At the GGA-PBEsol level, a substitutional Cu impurity at the Fe site ($\mathrm{Cu_{Fe}}$) in epsilon-iron monosilicide (space group P2$_{1}$3, No. 198) (site fraction 1/16) shows a unit-cell edge length a of 4.412 angstrom, a mean dopant–neighbour distance over the 13 closest atoms of 2.546 angstrom and a volume change per atom of 0.598 %.
According to r²SCAN+D3(BJ)+SOC, the Nb-W-Mo compound NbW$_{6}$Mo (space group P4/mmm, No. 123) has an average DOS within approximately ±0.4 eV of the Fermi level of 0.379 states/eV per atom.
At the HSE12s level, neutral Ca on the Ru site ($\mathrm{Ca_{Ru}}$) in CaLa$_{2}$RuO$_{6}$ (calcium lanthanum ruthenium oxide) (space group P2$_{1}$/c, No. 14) (supercell of 40 atoms) shows a calculated highest occupied to lowest unoccupied eigenvalue gap of 0.000 eV, a M$_{tot}$ per cell of 8 Bohr magnetons and a largest local magnetic moment (spin contribution) of 1.964 Bohr magnetons.
According to SOGGA, a substitutional Pb impurity at the Ta site ($\mathrm{Pb_{Ta}}$) (site 2 of 2) in Ta$_{5}$Nb$_{3}$C$_{8}$ (tantalum niobium carbide) (space group P4/mmm, No. 123) (site fraction 1/10) has a ΔE$_{sub}$ of 7.84 eV.
At the HSE06 hybrid DFT level, the (100) surface of Ni2GaGe2 (space group Pmmn) (6.0 Å film) (remark: doubtful: it includes the strain energy of another functional's geometry) shows a surface energy γ of 1.01 J m⁻².
According to r2SCAN meta-GGA, a substitutional Ag impurity at the Pt site ($\mathrm{Ag_{Pt}}$) in Cs$_{2}$PtH$_{4}$ (cesium platinum hydride) (space group P4$_{2}$/mnm, No. 136) (site fraction 1/4) has a ΔE$_{sub}$ of 3.16 eV.
According to HSE06 hybrid DFT, Mg7AlPt4 (space group C2/m) (close pair) has an average DOS within approximately ±0.4 eV of the Fermi level of 0.284 states/eV per atom.
According to PET-OMAD-S (machine-learned potential), Ag substituting for Al in Nb2AlC MAX phase (space group P63/mmc) (1 in 8) has a ΔE$_{sub}$ of 1.25 eV.
At the PET-OMat-S (machine-learned potential) level, a substitutional P impurity at the Se site ($\mathrm{P_{Se}}$) (site 2 of 2) in Pb$_{7}$S$_{4}$Se$_{3}$ (space group C2/m, No. 12) (site fraction 1/9) shows a ΔE$_{sub}$ of 1.50 eV.
At the PET-OMAD-S (machine-learned potential) level, a substitutional Pb impurity at the Al site ($\mathrm{Pb_{Al}}$) (next to 6 Al, 3 Co, 2 Ni and 3 Ru) in Ru-Co-Ni-Al compound RuCoNiAl$_{3}$ (space group P3m1, No. 156) (site fraction 1/18) shows a ΔE$_{sub}$ of 3.50 eV.
At the HSE06 hybrid DFT level, a (100)-oriented surface of Ta-Mo compound Ta$_{2}$Mo (space group C2/m, No. 12) (4.0 Å thick film) shows a WF of 4.13 eV.
At the HSEsol level, a Cd$_{3}$S$_{2}$Se(010) slab (space group Cc, No. 9) (10.9 Å thick film) shows a calculated band-gap energy of 2.18 eV.
At the HSE06 hybrid DFT level, Pb$_{8}$S$_{8}$SeSn$_{2}$Te (space group Amm2, No. 38) shows a formation enthalpy of -0.47 eV atom⁻¹.
At the DFT-LDA level, a (001)-oriented surface of Y$_{2}$PbTe$_{4}$ (yttrium lead telluride) (space group C2/m, No. 12) (13.6 Å thick film) shows an ionisation energy of 5.54 eV.
According to GGA-PBEsol, In6N5As (space group P31m) has a volume of 17.1 Å3/atom.
At the r2SCAN meta-GGA level, a (110)-oriented surface of W-Cr compound W$_{3}$Cr$_{2}$ (space group P4/mmm, No. 123) (4.3 Å thick film) shows an avg. NN distance r$_{NN}$ of 2.447 angstrom, a separation of the film's two opposite outermost atomic planes of 2.099 angstrom and a shortest interatomic distance of 2.416 angstrom.